Computed values

- beryllium mercury telluride BeHg3Te4 (P-43m): DFT-r2SCAN (remark: without LO-TO splitting) highest optical phonon frequency at Γ 385 cm⁻¹
- Mg-Hf-Ag compound MgHfAg2 (Fm-3m): DFT (LDA) formation enthalpy -0.15 eV per atom
- AgAl (Pmma): DFT-PBEsol a 4.751 Å, b-axis length 2.819 Å, cell parameter along the c axis 4.808 Å, crystal density 6.953 g/cc, mean nearest-neighbour (NN) spacing 2.783 Å
- Sr4GeS5 (I4): DFT-r2SCAN (remark: doubtful) CBM effective mass 0.45 m₀
- Ru-Cu-Al compound Ru2CuAl3 (Cmmm): DFT-HSE06 (remark: without LO-TO splitting) highest optical phonon frequency at Γ 392 cm⁻¹
- Ge7Sn9 (P3m1): DFT-r2SCAN (remark: metallic, and in good metals electrons carry most of the heat; the lattice part leaves out scattering by electrons, so may be too high) frequency of the lowest Γ-point optical mode (negative values denote imaginary frequencies) 23.06 cm⁻¹, c-axis κ_lat at 300 K 11.72 W/mK
- CdPtSn2O6 (Cmmm), +0.75% uniaxial strain along [001]: DFT-HSE06 E_strain 0.539 meV atom⁻¹, σ (uniaxial, tension positive) 1.883 GPa
- As2Mg3PRbZn (Pmm2): DFT-r2SCAN mean electronic dielectric constant ε_∞ 6.947, long-wavelength index of refraction (isotropic average) 2.636